Task: estimate the r²SCAN result for C3U2Y (I4/mmm).
Answer: maximum on-site magnetic moment 1.13 Bohr magnetons, saturation magnetization 0.00 T, Fermi-level spin polarization magnitude 0.00 % and energy gain of the FM state over the most stable alternative spin configuration -35 meV per magnetic atom

Task: estimate the r²SCAN result for CrFeV2 (Fm-3m).
Answer: maximum on-site magnetic moment 2.32 Bohr magnetons, saturation magnetization 0.13 T and Fermi-level spin polarization magnitude 14 %

Task: estimate the r²SCAN result for zincblende cobalt mononitride.
Answer: maximum on-site magnetic moment 1.12 Bohr magnetons, saturation magnetization 0.00 T, Fermi-level spin polarization magnitude 0.00 % and energy gain of the FM state over the most stable alternative spin configuration -37 meV per magnetic atom

Task: estimate the r²SCAN result for Ti4Pt3Be5 (Amm2).
Answer: maximum on-site magnetic moment 0.53 Bohr magnetons, saturation magnetization 0.00 T, Fermi-level spin polarization magnitude 0.00 % and energy gain of the FM state over the most stable alternative spin configuration -7 meV per magnetic atom

Q: What does r²SCAN give for CoReV2 (P4/mmm)?
A: The maximum on-site magnetic moment is 1.57 Bohr magnetons, the saturation magnetization is 0.00 T, the Fermi-level spin polarization magnitude is 0.00 % and the energy gain of the FM state over the most stable alternative spin configuration is -4 meV per magnetic atom.

Task: estimate the r2SCAN+rVV10 result for NpTe (neptunium monotelluride) (Fm-3m).
Answer: maximum on-site magnetic moment 3.96 Bohr magnetons, saturation magnetization 0.00 T, Fermi-level spin polarization magnitude 0.00 % and energy gain of the FM state over the most stable alternative spin configuration -325 meV per magnetic atom

Task: estimate the r²SCAN result for As3Ca2MgMn3O3Tb (P4/nmm) (remark: 4f moments left out).
Answer: maximum on-site magnetic moment 3.80 Bohr magnetons, saturation magnetization 0.00 T and energy gain of the FM state over the most stable alternative spin configuration -452 meV per magnetic atom

Q: What does r2SCAN+rVV10 give for Y3Si2Te2 (P-6m2) (remark: the magnetic order is undecided)?
A: The maximum on-site magnetic moment is 0.27 Bohr magnetons, the saturation magnetization is 0.00 T, the Fermi-level spin polarization magnitude is 0.00 % and the energy gain of the FM state over the most stable alternative spin configuration is -2 meV per magnetic atom.

Q: What does r²SCAN give for O4SiV2 (Pmma)?
A: The maximum on-site magnetic moment is 2.13 Bohr magnetons, the saturation magnetization is 0.00 T and the energy gain of the FM state over the most stable alternative spin configuration is -370 meV per magnetic atom.

Q: What does r²SCAN give for Al9O16Pd4 (P-3m1)?
A: The maximum on-site magnetic moment is 0.08 Bohr magnetons, the saturation magnetization is 0.02 T and the Fermi-level spin polarization magnitude is 74 %.

Q: What does r²SCAN give for Pa2SnO2 (I4/mmm)?
A: The maximum on-site magnetic moment is 0.71 Bohr magnetons, the saturation magnetization is 0.24 T, the Fermi-level spin polarization magnitude is 94 % and the energy gain of the FM state over the most stable alternative spin configuration is 26 meV per magnetic atom.

Task: estimate the r²SCAN result for YSc2Hf6Al3 (P4/mmm).
Answer: maximum on-site magnetic moment 0.28 Bohr magnetons, saturation magnetization 0.00 T, Fermi-level spin polarization magnitude 0.00 % and energy gain of the FM state over the most stable alternative spin configuration -6 meV per magnetic atom

Task: estimate the r²SCAN result for Cr7C3 (heptachromium tricarbide) (P63mc).
Answer: maximum on-site magnetic moment 1.10 Bohr magnetons, saturation magnetization 0.07 T, Fermi-level spin polarization magnitude 10 % and energy gain of the FM state over the most stable alternative spin configuration -5 meV per magnetic atom

Q: What does r²SCAN give for CoNi (Pbcm)?
A: The maximum on-site magnetic moment is 1.98 Bohr magnetons, the saturation magnetization is 1.41 T, the Fermi-level spin polarization magnitude is 70 % and the energy gain of the FM state over the most stable alternative spin configuration is 68 meV per magnetic atom.
Experiment gives Co0.5Ni0.5 (alloy, fcc, Fm-3m) a saturation moment per atom of 1.173 μB (298 K). Experiment gives CoNi (Fm-3m) an ordered moment of 1.8 μB (for Co, neutron diffraction).